With DFT (r2SCAN), we obtain for an Y(Pd) center in L12 Pd₃V (substitution level 1/24) (remark: doubtful) a substitution energy of -0.29 eV.